| Crystal | System | Functional | Remark | Nuclear quadrupole coupling constant C_Q of ¹⁷O [MHz] |
|---|---|---|---|---|
| amorphous Ga-Zn oxide (Ga:Zn = 1:1) | O atom (bonded to 2 Ga and 2 Zn at 1.81 to 2.48 Å), defect-free, quenched sample 7 | LAK on r²SCAN geometries | such values missed their lab check; a learned potential made the glass | 4.15 |